First-principles data

Rb3Fe2H9 (space group P6_3/mmc) by HSE06 -> theoretical smallest direct gap 2.98 eV
AgFe(SeO3)2 (space group Pna21) by r2SCAN+SOC -> magnetocrystalline anisotropy coefficient 0.031 MJ/m³, magnetic anisotropy ΔE 0.028 meV per magnetic atom
ordered Ge0.25Si0.75O2 (space group P3_221), H interstitial defect (H_i), under the most favorable growth conditions for the defect by r2SCAN with HSE06 band edges -> energy of defect formation with the Fermi level at the gap centre 1.21 eV
CsAuCl4 (space group C2/c), 197Au Mössbauer parameters by r2SCAN+rVV10 -> ΔEQ(Au) -0.32 mm/s, Au-site Vzz -2.78 ×10²¹ V/m², asymmetry parameter of the electric field gradient at Au 0.71
Sc2CoNiC (space group P4/mmm) by r2SCAN+SOC -> magnetocrystalline anisotropy coefficient 0.38 MJ/m³, magnetic anisotropy ΔE 0.084 meV per magnetic atom, magnetocrystalline anisotropy field μ₀H_A 4.5 T, magnetic hardness parameter κ 3.30, theoretical limit of the magnetic energy product (BH)_max 9 kJ/m³
CaZr(SO4)3 (space group R3c), Ca self-interstitial (Ca_i) by r2SCAN with HSE06 band edges (remark: further charges may be stable) -> donor level (0/+) above Ev 5.45 eV, donor level (0/+) below Ec 0.45 eV
BaAlSi5O2N7 (space group P1) by r²SCAN -> one-dimensional r.m.s. amplitude of vibration of barium atoms at 298 K 0.113 Å, one-dimensional r.m.s. amplitude of vibration of aluminum atoms at 298 K 0.059 Å, one-dimensional r.m.s. amplitude of vibration of silicon atoms at 298 K 0.055 Å, one-dimensional r.m.s. amplitude of vibration of oxygen atoms at 298 K 0.083 Å, one-dimensional r.m.s. amplitude of vibration of nitrogen atoms at 298 K 0.072 Å
VMoFe2 (space group P4/mmm) by r2SCAN+SOC -> magnetocrystalline anisotropy coefficient 0.31 MJ/m³, magnetic anisotropy ΔE 0.034 meV per magnetic atom, magnetocrystalline anisotropy field μ₀H_A 1.1 T, magnetic hardness parameter κ 0.85, theoretical limit of the magnetic energy product (BH)_max 106 kJ/m³
W3Rh3Pt2 (space group Pmmm) by r²SCAN -> Pt-site Vzz -1.89 ×10²¹ V/m², asymmetry parameter of the electric field gradient at Pt 0.08
Rb2IrCl2F4 (space group C2/m) by r²SCAN -> abs(m_spin) on Ir (SOC) 0.34 μB
Y4Hf3O12 (space group P-1), substitutional Nb impurity at the Hf site (Nb_Hf), Wyck. 2i, x/a = 0.49, y/b = 0.99, z/c = 0.75 by r2SCAN with HSE06 band edges -> zero-phonon line for hole capture in charge state 0 4.21 eV, lattice relaxation energy for hole capture by the 0 charge state 1.08 eV, average phonon energy ⟨ħω⟩ for hole trapping at a defect of charge 0 71 meV, lower-bound Huang-Rhys factor for capture of a hole by the defect with charge 0 15.1, crossing-point barrier for nonradiative multiphonon hole capture by the center in charge state 0 2.27 eV, vertical emission energy for radiative hole capture by the 0 state 3.13 eV
BaMo2O2(P2O7)2 (space group P2_1/c), T = 300 K by r2SCAN+U -> lattice thermal conductivity along the a axis 1.8 W/(m·K), κ_lat (b axis) 1.3 W/(m·K), κ_lat (c axis) 1.2 W/(m·K)